At the MACE-MPA-0 (machine-learned potential) level, Ge₃Si₃N₈ (No. 5) shows a formation energy of -0.53 eV per atom.
At the DFT (PBEsol) level, the (11-20) surface of CaHfO2F2 (R3m) (3.7 Å film) shows an ionization energy of 5.88 eV.
At the DFT (PBE) level, Te substituting for Cl (site 2 of 2) in CsRbO6Cl2 (R3m) (1 in 6) (remark: doubtful) shows a substitution energy of -1.42 eV.
At the DFT (LDA) level, a neutral In_Ga center (site 2 of 3) in Ga₃InO₆ (No. 8) (30-atom host supercell, chemical potentials taken from the elemental phases) (remark: doubtful: it includes the strain energy of another functional's geometry) shows a formation energy of 1.42 eV.
According to DFT (LDA), a neutral V_O center in PbMgO₂ (No. 99) (32-atom host supercell, chemical potentials taken from the elemental phases) (remark: doubtful: it includes the strain energy of another functional's geometry) has a formation energy of 4.84 eV.
At the DFT (PBE) level, an Ag_Cd center (site 3 of 5) in Cd₅Se₂Te₃ (No. 8) (sublattice concentration 1/15) (remark: doubtful: the moment doesn't fit the electron count, so bands are partly filled on this k-mesh) shows a net spin moment of the cell of 0.541 μB and a largest spin moment on one atom of 0.057 μB.
At the DFT (r2SCAN) level, a Cr_Re center in hexagonal ReB₂ (sublattice concentration 1/8) shows a lattice constant a of 2.890 Å, a lattice constant c of 7.452 Å, a mean distance from the doped site to its 8 nearest neighbours of 2.210 Å and a change in volume per atom of -1.371 %.
According to HSE06@PBE, Bi substituting for As (site 2 of 3) in Ga5AlP3As3 (Pm) (1 in 6) has a calculated widest gap near the Fermi level of 1.368 eV and a calculated gap between filled and empty levels of 1.368 eV.